[DFT (PBEsol)] Ga1 N1, film, in (10-10) orientation,, ~14 Å thick, outermost Ga replaced by B: computed band gap = 1.88 eV
[DFT (PBE)] Cr1 Ni1 Te2, film, in (11-20) orientation,, ~8 Å thick: a-axis length = 5.743 Å, b-axis length = 6.956 Å, mean nearest-neighbor separation = 2.588 Å, thickness excluding van der Waals radii = 6.298 Å
[PET-OMat-S (machine-learned potential)] Pb3 S5 Sn2 (space group C2/m, #12): V/N = 26.2 Å³/atom
[DFT (PBEsol)] O4 Ti1 W1 (space group Cmmm, #65): V/N = 10.8 Å³/atom